We ran r²SCAN on Nb3TaC2As2 (P3m1, #156) and found that its field gradient Vzz (Ta) is 1.92 ×10²¹ V/m², its field gradient's asymmetry (Ta) is 0.00, its quadrupole coupling size (Ta) is 147 MHz and its highest NQR line (Ta) is 31.6 MHz.

We ran r²SCAN on potassium hexafluorocuprate(III) (P21/c, #14) and found that its field gradient Vzz (Cu) is 0.34 ×10²¹ V/m², its field gradient's asymmetry (Cu) is 0.41, its quadrupole coupling size (Cu) is 1.81 MHz and its highest NQR line (Cu) is 0.928 MHz.

We ran r²SCAN on Fe4Zr3Ge2Si2 (Immm, #71) and found that its field gradient Vzz (Fe) is -4.37 ×10²¹ V/m², its field gradient's asymmetry (Fe) is 0.18, its field gradient Vzz (Ge) is 7.91 ×10²¹ V/m², its field gradient's asymmetry (Ge) is 0.34, its quadrupole coupling size (Ge) is 37.5 MHz and its highest NQR line (Ge) is 6.19 MHz.

When La3NSe3 (Pnma, #62) is calculated with r2SCAN+rVV10, the field gradient Vzz (N) is -0.63 ×10²¹ V/m², the field gradient's asymmetry (N) is 0.75, the quadrupole coupling size (N) is 0.310 MHz and the highest NQR line (N) is 0.290 MHz.

When kesterite copper magnesium tin selenide is calculated with r²SCAN, the field gradient Vzz (Mg) is -0.024 ×10²¹ V/m², the field gradient's asymmetry (Mg) is 0.00, the quadrupole coupling size (Mg) is 0.114 MHz, the highest NQR line (Mg) is 0.034 MHz, the field gradient Vzz (Sn) is -0.104 ×10²¹ V/m² and the field gradient's asymmetry (Sn) is 0.00.

We ran r²SCAN on Ag2F5 (C2/c, #15) and found that its field gradient Vzz (Ag) is -14.7 ×10²¹ V/m² and its field gradient's asymmetry (Ag) is 0.67.

When In3Zn2Sr3 (Cmcm, #63) is calculated with r²SCAN, the field gradient Vzz (Zn) is 3.33 ×10²¹ V/m², the field gradient's asymmetry (Zn) is 0.03, the quadrupole coupling size (Zn) is 9.82 MHz and the highest NQR line (Zn) is 2.95 MHz.

We ran r²SCAN on Ni2ZnP2 (C2/m) and found that its field gradient Vzz (Ni) is -0.96 ×10²¹ V/m², its field gradient's asymmetry (Ni) is 0.52, its quadrupole coupling size (Ni) is 3.74 MHz, its highest NQR line (Ni) is 1.95 MHz, its field gradient Vzz (Zn) is -8.12 ×10²¹ V/m² and its field gradient's asymmetry (Zn) is 0.26.

We ran r²SCAN on CuNi2Y2 (Immm, #71) and found that its field gradient Vzz (Y) is 4.89 ×10²¹ V/m², its field gradient's asymmetry (Y) is 0.61, its field gradient Vzz (Ni) is 5.69 ×10²¹ V/m², its field gradient's asymmetry (Ni) is 0.30, its quadrupole coupling size (Ni) is 22.3 MHz and its highest NQR line (Ni) is 11.3 MHz.

We ran r²SCAN on Cr2Mn4Ga3N3 (C2/c) and found that its field gradient Vzz (Cr) is 0.78 ×10²¹ V/m², its field gradient's asymmetry (Cr) is 0.28, its quadrupole coupling size (Cr) is 2.81 MHz and its highest NQR line (Cr) is 1.42 MHz.

When SnZn3Sb3 (R-3, #148) is calculated with r2SCAN+rVV10, the field gradient Vzz (Zn) is -2.01 ×10²¹ V/m², the field gradient's asymmetry (Zn) is 0.61, the quadrupole coupling size (Zn) is 5.93 MHz, the highest NQR line (Zn) is 1.67 MHz, the field gradient Vzz (Sn) is 1.64 ×10²¹ V/m² and the field gradient's asymmetry (Sn) is 0.00.

When UMn2K3Se6 (C2/m, #12) is calculated with r2SCAN+rVV10, the field gradient Vzz (Mn) is 0.65 ×10²¹ V/m², the field gradient's asymmetry (Mn) is 0.02, the quadrupole coupling size (Mn) is 5.17 MHz and the highest NQR line (Mn) is 1.55 MHz.